{"compound": "Sc3Ni2In4", "space_group": "No. 174", "method": "r²SCAN", "energy liberated by reaction with solid Al [eV per Al atom]": 0.73, "first-step mass gain due to Al uptake [%]": 5.1}